DFT results

When a gallium–gallium defect pair (Ga_Si–Ga_Si) in 4H-silicon carbide (4H polytype, charge 0, on the Si site with 4 C at 1.89 to 1.90 Å, atom: C with 2 Si at 1.82 to 1.83 Å and 2 Ga at 1.99 to 2.04 Å, 2.0 Å from the defect) is calculated with DFT-r2SCAN (remark: the ground state's spin is unsure), the net Bader charge on C in the ground state is -2.08 e.

When a C atom (bonded to 3 H and Ga; C-Ga 1.98 Å) of intact adsorbed GaMe3 on ZrO2(-111) (monoclinic, hydroxylated, bridging OH at 4.5 nm⁻²) (θ = 0.75 nm⁻²) is calculated with r²SCAN on r²SCAN+rVV10 geometries (remark: a bond of the surface opens), the C Bader charge (ground state) is -0.45 e, the Bader charge on core-ionised C, counting the hole's positive charge is -1.20 e and the Bader electrons gained by the adsorbate upon core-hole creation (overestimates the charge transfer) is 0.10.

When a C atom (bonded to H and 3 F) of intact adsorbed CHF3 on monoclinic HfO2 with a fluorinated (001) face carrying bridging fluorine at an areal density of 7.6 nm⁻² (θ = 0.95 nm⁻²) is calculated with r²SCAN on r²SCAN+rVV10 geometries (remark: one of several forms of this termination; the surface is metastable, as it has a lower form), the C Bader charge (ground state) is 1.77 e.

When a C atom (bonded to 3 H and Si; one of 3 alike) of intact adsorbed trimethyl(pyrrolidino)silane on Cu(111) (clean surface) (θ = 0.67 nm⁻²) is calculated with r²SCAN on r²SCAN+rVV10 geometries, the C Bader charge (ground state) is -0.77 e, the Bader charge on core-ionised C, counting the hole's positive charge is -1.43 e, the Bader electrons gained by the adsorbate upon core-hole creation (overestimates the charge transfer) is 0.30 and the spread of the C 1s initial-state shifts across like atoms (highest minus lowest) is 0.11 eV.

When a C atom (bonded to 2 H, N and C; one of 4 alike) of intact adsorbed Zr(NEtMe)4 on distorted cubic TaN(100) without adsorbates (θ = 0.65 nm⁻²) is calculated with r²SCAN on r²SCAN+rVV10 geometries (remark: the thin slab distorts; the surface is metastable, as it has a lower form), the C Bader charge (ground state) is 0.34 e and the spread of the C 1s initial-state shifts across like atoms (highest minus lowest) is 0.38 eV.

When a C atom (bonded to 3 H and N; C-N 1.49 Å) of intact adsorbed HNMe2 on AlN(0001), with three F for every four top Al atoms (coverage 1.00 per nm²) is calculated with r²SCAN on r²SCAN+rVV10 geometries (remark: the slab has an unscreened polarization field; a bond of the surface opens), the C Bader charge (ground state) is 0.27 e, the Bader charge on core-ionised C, counting the hole's positive charge is -0.82 e and the Bader electrons gained by the adsorbate upon core-hole creation (overestimates the charge transfer) is 0.15.

When a C atom (in C6H5CoO; bonded to O and Co, and to Pd of the surface) of the adsorbed product of the step CoCp(CO)2 → Co(C5H5)(CO)* + CO* on bare Pd(111) (coverage 0.95 per nm²) is calculated with r²SCAN on r²SCAN+rVV10 geometries (remark: may be in another magnetic state; the product may have lower forms), the C Bader charge (ground state) is 0.85 e, the Bader charge on core-ionised C, counting the hole's positive charge is 0.16 e and the Bader electrons gained by the adsorbate upon core-hole creation (overestimates the charge transfer) is 1.03.

When a C atom (bonded to H, 2 C and Ru; one of 7 alike) of intact adsorbed RuCp2 on pristine β-Si3N4(0001) (θ = 0.67 nm⁻²) is calculated with r²SCAN on r²SCAN+rVV10 geometries (remark: the surface is metastable, as it has a lower form; partly dissociated, with a bond stretched by over 18%), the C Bader charge (ground state) is -0.12 e, the Bader charge on core-ionised C, counting the hole's positive charge is -1.19 e, the Bader electrons gained by the adsorbate upon core-hole creation (overestimates the charge transfer) is 0.34 and the spread of the C 1s initial-state shifts across like atoms (highest minus lowest) is 0.73 eV.